CGeW2 (P63/mmc), using the Nb2GeC cell parameters | HSE06 (remark: without LO-TO splitting) | highest Γ-point phonon frequency 584 cm-1
CrFe4 (I4/mmm) | r2SCAN (remark: doubtful; without LO-TO splitting) | highest Γ-point phonon frequency 313 cm-1